Calculated properties

gallium(III) nitride, Ta-on-Ga substitution (TaGa), charge +2 by GGA-PBEsol (remark: from a small supercell, whose images affect the defect strongly) → d_Ta–N (4 nearest N) 1.95 Å, radial force constant k_r between Ta and each of its 4 nearest N neighbours 19.0 eV/Å²